First-principles data

tetragonal LaScGe (I4/mmm, no. 139); r²SCAN; average on-site force constant of La: 82 N/m; average on-site force constant of Sc: 79 N/m; average on-site force constant of Ge: 82 N/m